First-principles data

Calculations on adsorbed atomic C on the (111) surface of Ir (Fm-3m) (unreconstructed, with the B step (close-packed, with a triangular microfacet), on the vicinal (332) surface with terraces 12.5 Å wide, one C per 8.1 Å of step, with C in the terrace's middle, bonded to 1 Ir of the terrace) with PBEsol (remark: not checked against measurements; on a coarse k-mesh; may be a saddle) yield an energy above its best site in the terrace's middle of 2.03 eV.